Calculations on the etch step (*N)SiF3 + HF(g) + H2O(g) → *NH + H2O(g) + SiF4(g) (HF breaking the last Si-N back bond, with H2O as the proton's relay; once the site has reacted with 2 HF) on amorphous Si3N4 with 4.3 NH2 and 4.3 NH per nm² (at the Si that starts bonded to F at 1.57, F at 1.58, F at 1.59 and N at 1.68 Å, whose 1.68 Å bond breaks, 1.16 nm² cell) with r²SCAN+rVV10 (remark: its edge-sharing tetrahedra may be unusually reactive; one patch of a glass that a learned potential made; one site of one small amorphous model; the reference surface relaxed to a lower form; the surface is metastable, as it has a lower form) yield a length of the newly formed N–H bond in the product of 1.03 Å.